Formula	Symmetry	Theory	Result
Ba₄Y₃F₁₇	R-3, No. 148	r2SCAN meta-GGA	ΔH_f -4.37 eV/atom
Th₈Zn₅Ga₃Si₁₀	Amm2, No. 38	r2SCAN meta-GGA	ΔH_f -0.60 eV/atom
Zr₂AuN(010) slab	Cmcm, No. 63	r2SCAN meta-GGA	work function 4.62 eV
SnO2	C2/m	HSE06 hybrid DFT	magnetic moment per atom 0.00 μB/atom